1. orthorhombic Ca3CdF8 (calcium cadmium fluoride) (Cmmm): DFT (PBE) calculated Eg 5.03 eV
2. zinc monoxide, uniaxially strained by -0.8% along [1-100]: Tersoff (force field) lowest optical-branch frequency at the BZ center (negative for an imaginary mode) 109.3 1/cm
3. fluorite-type plumbous fluoride, (111) plane strained biaxially by -3%: DFT (LDA) strain energy 10.07 meV per atom, mean in-plane normal stress in the tension-positive convention -3.371 GPa
4. monoclinic Sr2SiN2Cl2 (C2/m): DFT (LDA) electron effective mass 0.42 m_0